Computed values

## TaNbSi3C5 [P3m1, No. 156]
MS2 results
density of states within about 0.2 eV of the Fermi level: 0.318 states/eV per atom

## BTe [Fmm2, No. 42]
TASK results
remark: doubtful
mean electron mass: 0.37 m_e

## CoAuSn [I4/mmm], at 6 GPa
r2SCAN meta-GGA results
volume: 16.4 Å³/atom

## ZrIn3 [I4/mmm, No. 139]
r2SCAN meta-GGA results
density: 8.068 g/cm³
mean distance to the nearest neighbour: 3.011 Å
lattice constant a: 4.258 Å
lattice constant c: 9.893 Å
mean distance from the In site to its 12 nearest neighbours: 3.179 Å
expt.: a = 4.3 Å (ZrAl3 type (DO23), room-temperature form)

## Y6Rh2Al5SnGe4 [Amm2]
r2SCAN meta-GGA results
calculated band gap: 0.00 eV

## CuAs2PtO6 [R3, No. 146]
MACE-MPA-0 (machine-learned potential) results
elastic constant C44: 4.61 GPa
Poisson's ratio (Hill average): 0.369
longitudinal speed of sound in a polycrystal: 2.811 km/s
transverse speed of sound in a polycrystal: 1.282 km/s
elastic Debye temperature: 179.9 K

## Rh4Sb4SeS3 [R3, No. 146]
HSE06 hybrid DFT results
calculated band gap: 1.45 eV

## zinc-blende SiGe [F-43m], -2.4% uniaxial strain along [001]
DFT-LDA results
energy relative to the unstrained cell: 4.196 meV/atom
uniaxial stress, positive in tension: -2.630 GPa

## Fe2Cu3Ge [P63/mmc]
OFR2 results
density of states within about 0.4 eV of the Fermi level: 0.574 states/eV per atom
spin polarisation near the Fermi level: -42.41 %
largest spin moment on one atom: 2.753 μB

## Ti2WSn [Cmcm, No. 63]
r2SCAN meta-GGA results
longest distance from Sn to its first shell of neighbours: 3.156 Å

## MgMnCl6 [P312, No. 149]
G0W0+BSE results
binding energy of the lowest direct exciton: 1.096 eV
energy of the lowest bright exciton: 2.131 eV

## C9H5N [P-1], at 1.5 GPa
PET-MAD-S 1.6+D3(BJ) (machine-learned potential) results
remark: without LO-TO splitting
top optical phonon: 3221 cm-1

## Ruddlesden–Popper bilayer strontium ruthenate [I4/mmm, No. 139], +2% biaxial strain in the (110) plane
HSE06 hybrid DFT results
calculated band gap: 0.00 eV

## α-cadmium sulfate
DFT (PBEsol) results
lowest optical phonon at the zone centre (negative if imaginary): 62.97 cm⁻¹
mean electronic relative permittivity: 3.169
long-wavelength refractive index (mean over directions): 1.780

## kyanite (Al2SiO5), +3% uniaxial strain along [010]
evGW0@r2SCAN results
calculated band gap: 8.88 eV
expt.: unstrained Al2SiO5 (kyanite, P-1): band gap 9.4 eV (300 K, normal-incidence specular reflectance)

## hexagonal tungsten carbide, +1.5% biaxial strain in the (11-20) plane
HSE06 hybrid DFT results
calculated band gap: 0.00 eV
expt.: unstrained WC (P-6m2): band gap 0 eV (a metal, no gap)

## Ti3MoPd2 [P-3m1, No. 164], at 12 GPa
DFT (PBEsol) results
density of states within about 0.4 eV of the Fermi level: 0.948 states/eV per atom

## SrCa3MgIn3 [R-3m, No. 166], R-3m order with 50% unlike pairs
HSE03 results
remark: doubtful: it includes the strain energy of another functional's geometry
energy relative to the R3m order with 50% unlike pairs: 5.095 meV/atom

## MoCo3 [P4/mmm, No. 123]
DFT (PBEsol) results
density: 9.812 g/cm³
mean distance to the nearest neighbour: 2.478 Å
lattice constant a: 2.580 Å
lattice constant c: 13.87 Å
mean distance from the Mo site to its 8 nearest neighbours: 2.586 Å

## CsSrCO3F [P-6m2, No. 187], -2% biaxial strain in the (11-20) plane
DFT (PBEsol) results
remark: doubtful
hole mass (harmonic mean over directions): 2.002 m_e

## Ca2BiNbO6 [C2/m, No. 12], -1% uniaxial strain along [010]
HSE06 hybrid DFT results
mean electron mass: 0.48 m_e

## Fe5RuPd4 [Cmmm, No. 65]
r2SCAN meta-GGA results
net moment: 1.72 μB/atom

## TaAg3Al2 [P63/mmc, No. 194]
DFT (PBEsol) results
remark: without LO-TO splitting
top optical phonon: 307 cm-1

## In4AlN5 [Cm, No. 8], -1% biaxial strain in the (001) plane
HSE06 hybrid DFT results
calculated band gap: 1.12 eV

## B7N4P3 [I-4m2, No. 119]
BLYP results
calculated smallest direct gap: 1.094 eV

## Y2Pt3Pd3 [Pmmm, No. 47]
SevenNet-l3i5 (machine-learned potential) results
lowest optical phonon at the zone centre (negative if imaginary): 71.31 cm⁻¹

## Hf2SSeTe2 [Pmm2, No. 25]
BEEF-vdW results
energy of formation: -0.94 eV/atom

## Cd3HgS4 [R-3m, No. 166]
HSE06 hybrid DFT results
calculated smallest direct gap: 0.515 eV

## La3Ru2Si3 [C2/m, No. 12]
HSE03 results
density of states within about 0.2 eV of the Fermi level: 0.327 states/eV per atom

## Ni4S [P-421c, No. 114]
HSE06 hybrid DFT results
calculated band gap: 0.00 eV

## VSn2TaTe7Se [Pm, No. 6], at 8 GPa
r2SCAN-L results
density of states within about 0.4 eV of the Fermi level: 0.475 states/eV per atom

## CoRhNi4Zn2C2 [I4/mmm, No. 139]
r2SCAN meta-GGA results
calculated band gap: 0.00 eV